Simulation summary

DFT-PBE run on NbMn2Al (110) surface in Fm-3m, film 8.5 angstroms in thickness finished: workfunction = 4.58 eV
DFT-r2SCAN run on TiNbRu2, (110) slab, thickness: approx. 9 Å finished: workfunction = 4.48 eV